DFT results

We ran r2SCAN on an O atom (bonded to 1 In, 1 Ga and 2 Zn; 2.96 Å from the defect) at interstitial H (charge +1; as a hydroxyl; nearest metals Zn at 2.4 Å, Zn at 2.5 Å, Zn at 2.5 Å, In at 2.7 Å and Ga at 2.9 Å) in amorphous InGaZnO4 (remark: such values missed their lab check; a learned potential made the glass) and found that its oxygen-17 quadrupolar coupling C_Q is 3.18 MHz and its EFG asymmetry parameter η is 0.70.